When tetragonal Fe3Co3Mg2C2 (iron cobalt magnesium carbide) (P4mm) is calculated with DFT-PBEsol, the volume is 11 A^3/atom.